Computed values

With HSE06 on r2SCAN+rVV10 geometries, we obtain for a free-standing (010) film of 6 cation layers cut from polar orthorhombic (Pca21) ZrO2 (polar axis c, with 2 NH3 taken up on each face per 27 Å² cell) (remark: not checked against measurements; the lowest empty level may be a vacuum state; sensitive to the arrangement of H; the k-mesh can miss a band edge) an electron affinity (mean of both faces) of 0.58 eV and a calculated band gap (counting any surface states) of 4.7 eV.
Calculations on an isolated slab of 10 cation layers cleaved from bulk rutile TiO$_2$ (P42/mnm) along the (001) plane (peroxo groups on both faces, from 3 extra O on each per 84 Å², 2×2 cell) with one-shot HSE06 on r2SCAN+rVV10 orbitals and geometries (remark: not checked against measurements; one-shot gaps come out too wide in this compound; the k-mesh can miss a band edge) yield an electron affinity (from the bulk band edge, mean of both faces) of 3.92 eV.